Task: estimate the LDA (VWN) result for orthorhombic Ag3GeZr2 [Pmm2].
Answer: DOS within ~0.2 eV of E_F 0.431 states/eV per atom